First-principles data

MoPd6Al in P4/mmm / GGA-PBEsol / density of states within about 0.4 eV of the Fermi level 0.693 states/eV per atom / spin polarisation near the Fermi level 11.32 % / largest spin moment on one atom 0.380 μB
(100)-oriented LuMn$_2$Ge$_2$ surface in #139, 3.8 Å film / HSE / density of states within about 0.2 eV of the Fermi level 0.376 states/eV per atom / spin polarisation near the Fermi level -6.38 % / largest spin moment on one atom 3.905 μB
(001)-oriented CsHg$_2$InSe$_4$ surface in #23, 13.8 Å film / HSE / surface energy 0.08 J/m2
AgAsO3 in R-3, neutral As interstitial, 30-atom cell / HSE / calculated widest gap near the Fermi level 2.607 eV / calculated gap between filled and empty levels 0.000 eV
ZrCuAl$_2$ in #123, gallium incorporated on the aluminum sublattice (Ga$_{\mathrm{Al}}$), 1 in 16 / GGA-PBEsol / substitution energy -0.13 eV
La2Co3PtAs4 in P-4m2 / r²SCAN / density of states within about 0.4 eV of the Fermi level 0.460 states/eV per atom / spin polarisation near the Fermi level -7.27 % / largest spin moment on one atom 1.474 μB
Ge3O4 in P42/mbc / r²SCAN / calculated band gap 2.45 eV
(110)-oriented V$_3$W surface in #225, 8.5 Å film / HISS (remark: doubtful: it includes the strain energy of another functional's geometry) / surface energy 3.01 J/m2
(110)-oriented Ca$_2$BiF surface in #14, 10.6 Å film / BEEF-vdW (remark: doubtful: it includes the strain energy of another functional's geometry) / surface energy 0.60 J/m2
SrBi$_2$O$_4$ in #12, yttrium incorporated on the bismuth sublattice (Y$_{\mathrm{Bi}}$) (site 2 of 2), 1 in 8 / r2SCAN+D3(BJ) / lattice constant a 18.96 Å / lattice constant b 4.320 Å / lattice constant c 5.995 Å / mean distance from the doped site to its 4 nearest neighbours 2.173 Å / change in volume per atom -2.708 %
In7AlAs5Sb3 in Pm, Ge substituting for Sb (site 1 of 3), 1 in 6 / GGA-PBEsol / substitution energy 0.80 eV
(001)-oriented ScTiSi surface in #129, 7.2 Å film / r2SCAN+rVV10 / work function 3.20 eV
(100)-oriented AgZn$_4$ surface in #12, 11.8 Å film / r²SCAN / density of states within about 0.2 eV of the Fermi level 0.259 states/eV per atom
PdAuBi$_6$ in #148 / r²SCAN / density of states within about 0.4 eV of the Fermi level 0.479 states/eV per atom
SrCo2Ga2 in P4/nmm, (100) surface, 10.4 Å film / MACE-MPA-0 (machine-learned potential) / surface energy 0.96 J/m2
MgLaZn in #157, gallium incorporated on the zinc sublattice (Ga$_{\mathrm{Zn}}$) (next to 6 La and 3 Mg), 1 in 9 / r²SCAN / lattice constant a 7.480 Å / lattice constant c 4.698 Å / mean distance from the doped site to its 9 nearest neighbours 3.131 Å / change in volume per atom 0.189 %